* V3Re (space group Cmmm): PET-OMat-S (machine-learned potential) average volume per atom 13.7 Å^3/atom
* AuRhIr$_{2}$Ba$_{2}$B$_{4}$ (space group C222): PET-OMat-S (machine-learned potential) average volume per atom 18.2 Å^3/atom
* Ba2FeO2F2 (space group I4/mmm): PBEsol+SOC D(E) averaged from about 0.2 eV below to about 0.2 eV above E$_{F}$ 0.326 states/eV per atom, largest local spin magnetic moment μ$_{spin}$ 3.173 μ_B, magnitude of the largest atomic orbital magnetic moment 0.035 μ_B
* Mg$_{6}$CaSr$_{2}$Sb$_{6}$ (space group P$\bar{3}$1m): GGA-PBEsol electron effective mass m* 0.29 m₀
* CoB (space group Cmcm), sheared by +2.25% between the [010] and [100] axes: GGA-PBEsol frequency of the lowest Γ-point optical mode (negative values denote imaginary frequencies) 202.8 cm-1
* AlHfC$_{2}$ (space group P4/mmm): RPA@r²SCAN (remark: doubtful: it includes the strain energy of another functional's geometry) ΔE$_{f}$ -0.15 eV per atom
* Al$_{3}$PtWTi (space group Amm2), -3% [010] uniaxial strain: HLE17 D(E) averaged from about 0.2 eV below to about 0.2 eV above E$_{F}$ 0.386 states/eV per atom
* SnPt$_{2}$TiSr (space group I$\bar{4}$m2): r²SCAN frequency of the lowest Γ-point optical mode (negative values denote imaginary frequencies) 77.83 cm-1